First-principles data

Task: estimate the DFT (r2SCAN) result for an O vacancy holding one H in amorphous InGaZnO4 (cooled at 3 K/ps) (charge +1, with H bonded to Ga at 1.61 Å, In at 2.03 Å, and 2.48 Å from the nearest O) (remark: a learned potential made the glass; this method's wavenumbers just missed their lab check).
Answer: highest harmonic wavenumber of H 1829 cm-1 and Bader charge of H -0.46 e